First-principles data

r2SCAN run on NaMg3Al6Si6O18(BO3)3(OH)4 in R3m finished: O RMS displacement per axis at 0 K = 0.053 Å
r2SCAN+U run on Mg2Mn(PO4)2 in P21/c finished: Mg RMS displacement per axis at 0 K = 0.051 Å, Mn RMS displacement per axis at 0 K = 0.045 Å, P RMS displacement per axis at 0 K = 0.040 Å, O RMS displacement per axis at 0 K = 0.058 Å
r2SCAN run on cubic BaY2O4 in Fd-3m, cubic finished: Ba RMS displacement per axis at 0 K = 0.036 Å, Y RMS displacement per axis at 0 K = 0.036 Å, O RMS displacement per axis at 0 K = 0.058 Å
r2SCAN run on tetragonal MgCuAs in P4/nmm, tetragonal finished: Mg RMS displacement per axis at 0 K = 0.062 Å, Cu RMS displacement per axis at 0 K = 0.054 Å, As RMS displacement per axis at 0 K = 0.042 Å
r2SCAN run on monoclinic Ga4SnO8 in C2/m, monoclinic finished: Ga RMS displacement per axis at 0 K = 0.036 Å, Sn RMS displacement per axis at 0 K = 0.030 Å, O RMS displacement per axis at 0 K = 0.053 Å
r2SCAN run on Ti3Rh5 in Pbam finished: Ti RMS displacement per axis at 0 K = 0.042 Å, Rh RMS displacement per axis at 0 K = 0.035 Å
r2SCAN+rVV10 run on berndtite (SnS2) in P-3m1, trigonal finished: Sn RMS displacement per axis at 0 K = 0.039 Å, S RMS displacement per axis at 0 K = 0.051 Å
r2SCAN run on orthorhombic NaCdAlF6 in Pnma, orthorhombic finished: Na RMS displacement per axis at 0 K = 0.069 Å, Cd RMS displacement per axis at 0 K = 0.039 Å, Al RMS displacement per axis at 0 K = 0.045 Å, F RMS displacement per axis at 0 K = 0.064 Å
r2SCAN run on NaH2PO4·2H2O in P212121 finished: Na RMS displacement per axis at 0 K = 0.070 Å, H RMS displacement per axis at 0 K = 0.140 Å, P RMS displacement per axis at 0 K = 0.048 Å, O RMS displacement per axis at 0 K = 0.072 Å
r2SCAN+rVV10 run on monoclinic Sc4Te5Se in C2/m, monoclinic finished: Sc RMS displacement per axis at 0 K = 0.050 Å, Te RMS displacement per axis at 0 K = 0.040 Å, Se RMS displacement per axis at 0 K = 0.042 Å
r2SCAN run on monoclinic Na2LiIrO4 in P2/m, monoclinic finished: Na RMS displacement per axis at 0 K = 0.060 Å, Li RMS displacement per axis at 0 K = 0.090 Å, Ir RMS displacement per axis at 0 K = 0.026 Å, O RMS displacement per axis at 0 K = 0.053 Å
r2SCAN run on calcite LuBO3 in R-3c finished: Lu RMS displacement per axis at 0 K = 0.031 Å, B RMS displacement per axis at 0 K = 0.051 Å, O RMS displacement per axis at 0 K = 0.056 Å
r2SCAN run on orthorhombic Ag5BS4 in Pmmn, orthorhombic finished: Ag RMS displacement per axis at 0 K = 0.050 Å, B RMS displacement per axis at 0 K = 0.060 Å, S RMS displacement per axis at 0 K = 0.053 Å
r2SCAN+U run on tetragonal BaCaMn2O5 in P4/mmm, tetragonal finished: Ba RMS displacement per axis at 0 K = 0.034 Å, Ca RMS displacement per axis at 0 K = 0.045 Å, Mn RMS displacement per axis at 0 K = 0.036 Å, O RMS displacement per axis at 0 K = 0.057 Å
r2SCAN run on orthorhombic BaSrTa2O7 in Immm, orthorhombic finished: Ba RMS displacement per axis at 0 K = 0.038 Å, Sr RMS displacement per axis at 0 K = 0.040 Å, Ta RMS displacement per axis at 0 K = 0.027 Å, O RMS displacement per axis at 0 K = 0.058 Å
r2SCAN run on hexagonal Ru in P63/mmc, hexagonal finished: Ru RMS displacement per axis at 0 K = 0.032 Å